Calculated properties

Task: estimate the MACE-MPA-0 (machine-learned potential) result for tetragonal WTaGe2 (#123).
Answer: E_form 0.48 eV/atom